| crystal | symmetry | system | method | E_vac − E_F [eV] | experimental value |
|---|---|---|---|---|---|
| rock-salt ZrN | Fm-3m | (001) surface, 9.1 Å film | DFT (PBEsol) | 2.20 | ZrN (Fm-3m): work function 3.9 eV |